| crystal | system | functional | remark | log10 of the equilibrium fractional coverage by the intact molecule at 250 °C, ignoring reactions |
|---|---|---|---|---|
| W(110) with a (2×1) overlayer of 0.5 ML O in threefold hollow sites | bis(cyclopentadienyl)ruthenium adsorbed, 1.13 nm² surface unit cell, gas-phase pressure of 10 Pa | transition-state theory on optB88-vdW//r2SCAN+rVV10 | not checked against measurements | -5.6 |